Calculated properties

lithium europium telluride (Li$_{2}$EuTe$_{2}$) [No. 164], face: (0 0 1) / r2SCAN+rVV10 / A({0001})/A$_{total}$ from the Wulff construction 24 %
EuGaGeH [P3m1] / r²SCAN / A({0001})/A$_{total}$ from the Wulff construction 13 %